rVV10 run on monoclinic C4Cl6Ge2O4Ru in P21/c, no. 14, at a pressure of 2 GPa (remark: doubtful) finished: hole effective mass mh* harmonically averaged over directions = 3.564 m_0